Nb₅GaSb₂ (C2/c), neutral Nb-on-Sb antisite, 32-atom supercell, elemental reference states / PET-MAD-S 1.6 (machine-learned potential) / formation energy 1.35 eV
Fe₂PtPdNi₂(110) (P4/mmm), thickness t = 11.1 Å / HISS (remark: doubtful: it includes the strain energy of another functional's geometry) / surface formation energy 1.41 J m⁻²
ZnVO₃(001) (P1̄), thickness t = 5.0 Å / r²SCAN+rVV10 / max. atomic spin moment ms 0.775 Bohr magnetons
Co₂AlSi₂ (P3̄m1) / DFT (PBEsol) / electronic DOS in a window of about ±0.4 eV centered on the Fermi energy 0.338 states/eV per atom
ZrVSb(001) (I4/mmm), thickness t = 14.3 Å / HSE06 hybrid DFT (remark: doubtful: it includes the strain energy of another functional's geometry) / surface formation energy 1.13 J m⁻²
FePd₃ (P6₃/mmc), Cu substituting for Fe, substituted fraction x = 1/6 / r2SCAN meta-GGA / electronic DOS in a window of about ±0.4 eV centered on the Fermi energy 0.744 states/eV per atom / spin polarisation in the vicinity of the Fermi level -41.16 % / total spin magnetic moment of the cell 21.92 Bohr magnetons / max. atomic spin moment ms 3.574 Bohr magnetons
Ca₂PtSi (R3m), Ir substituting for Pt, substituted fraction x = 1/7 / r2SCAN meta-GGA / electronic DOS in a window of about ±0.4 eV centered on the Fermi energy 0.630 states/eV per atom
UBiTe (P4/nmm) / DFT (PBEsol) / formation energy per atom -0.31 eV/atom
MnPdNiGa(100) (I4̄m2), thickness t = 3.8 Å / HISS (remark: doubtful: it includes the strain energy of another functional's geometry) / surface formation energy 1.40 J m⁻²
InGa₃Te₃Se (P3m1), Hg substituting for Ga (site 1 of 3), substituted fraction x = 1/12 / SevenNet-0+D3(BJ) (machine-learned potential) / substitution energy E_sub 0.83 eV
Ga2SeS (R-3m), neutral Ga-on-S antisite, 32-atom cell / r²SCAN+D3(BJ) / average outward breathing displacement of the defect's nearest neighbours 0.081 angstrom / greatest distance moved by any host atom 0.129 angstrom
NpCuPO(100) (P4/nmm), thickness t = 5.6 Å / SevenNet-0 (machine-learned potential) / surface formation energy 1.17 J m⁻²